Calculated properties

* Ti₂V₂Ru (No. 166): r²SCAN+rVV10 DOS within ~0.2 eV of E_F 1.116 states/eV per atom
* In4GaSb3As2 (R3m): GGA-PBEsol DOS within ~0.2 eV of E_F 0.041 states/eV per atom
* HfNb₂Mo (No. 123): optB88-vdW DOS within ~0.2 eV of E_F 1.219 states/eV per atom, Fermi-surface average of v_F 4.217 10⁵ m/s
* Sc₂IrAg (No. 225), in the Sc₂IrCu lattice: HSE06 hybrid DFT DOS within ~0.2 eV of E_F 0.382 states/eV per atom, Fermi-surface average of v_F 6.434 10⁵ m/s
* Ti₆Ga₂C (No. 123), uniaxial strain ε = -1% along [001]: LDA (VWN) DOS within ~0.2 eV of E_F 1.067 states/eV per atom
* SrLaCuGa (F-43m), on the lattice of CaLaCuGa: MS-B86bl DOS within ~0.2 eV of E_F 0.635 states/eV per atom, Fermi-surface average of v_F 4.863 10⁵ m/s
* Ir2PdLi3 (Cmmm), on the lattice of Ir2PdZn3: GGA-PBEsol DOS within ~0.2 eV of E_F 0.892 states/eV per atom
* Sc₂TiO (No. 65), in the Sc₂ZrO lattice: BEEF-vdW DOS within ~0.2 eV of E_F 1.030 states/eV per atom, Fermi-surface average of v_F 2.388 10⁵ m/s